First-principles data

Q: What does a learned potential, harmonic, on a structure that the potential relaxed and DFT didn't give for K2BaS2O8 (space group R-3m, rhombohedral)?
A: The lowest Γ-point optical phonon frequency from a machine-learned potential (negative if imaginary) is 64 cm-1, the highest zone-centre mode wavenumber from an ML force field neglecting LO/TO splitting is 1155 cm-1, the MLIP-predicted frequency of the softest cell-doubling mode (negative for an unstable mode) is 45 cm-1, the imaginary soft-mode frequency from an ML potential (most negative value, 0 if none) is 0 cm-1, the highest phonon wavenumber calculated with a machine-learning force field is 1212 cm-1 and the ⟨ω_ph⟩ (ML potential) is 445 cm-1.

Task: estimate the DFT (r2SCAN) result for TiNbO3N (space group P-1, triclinic).
Answer: magnetic moment per atom 0.00 μB/atom